Simulation summary

hexagonal Co3Ni intermetallic (space group P63/mmc), under an applied pressure of 8 GPa
functional: CHGNet 0.3.0 (machine-learned potential)
H − H(P-6m2): 9.08 meV per atom